Simulation summary

When a Vac_C-B_Si pair in 4H-carborundum (4H polytype, -1 charge state, C1 symmetry) is calculated with r2SCAN, the mean distance from B to 3 C neighbours (for the defect's B) is 1.638 Å and the net spin moment is 0 μB.